Compound & System & Method & Remark & Result \\
\hline
hcp Ru(0001) / W-terminated W5Si3-type W5Si3(110) junction & listed from the bottom up, matched at 16:3 surface cells, strained by up to 0.9%, each crystal's close-packed rows turned from the last one's by 9° & r2SCAN & this method missed its lab check; an idealized interface; a lower structure may exist & work of adhesion between the lower Ru and the upper W$_{5}$Si$_{3}$ 5.35 J m⁻² \\
α-cristobalite SiO2(101) with 4.9 single silanols per nm² & ordered monolayer of the silanetriol C4H12O3Si (O-H* + R-Si(OH)3 → O-Si(OH)2R* + H2O, R = butyl), 4.9 molecules per nm², 2 per cell & rev-vdW-DF2 & this kind of calculation missed its lab check; such tilts were far too large; the silanes aren't cross-linked & avg. tail tilt vs. surface normal 13.5 deg \\